DFT results

[DFT-HSE06] In₅TaTi₆ (space group Cmmm): heat of formation = -0.16 eV per atom
[DFT-r2SCAN] GaNaTe₂ (space group I4̄2d): Hill-averaged shear modulus GH = 7.17 GPa, Young's modulus E in the Hill approximation = 19.56 GPa, elastic stiffness coefficient c11 = 48.35 GPa, elastic stiffness coefficient c12 = 20.08 GPa, elastic stiffness coefficient c13 = 21.29 GPa, elastic stiffness coefficient c33 = 21.07 GPa